First-principles data

Within DFT (PBEsol), NaMg2AlTe4 (I-42m) is found to have an electron effective mass of 0.18 electron masses.
Ca3Nb2O8 (C2/m) was studied in DFT (r2SCAN), where its electron effective mass equals 0.66 electron masses.
KRbS (P42/mmc) was studied in DFT (PBEsol), where its electron effective mass equals 0.35 electron masses.
Within DFT (PBEsol), Rb2Li2Cd2SeS3 (C2) is found to have an electron effective mass of 0.22 electron masses.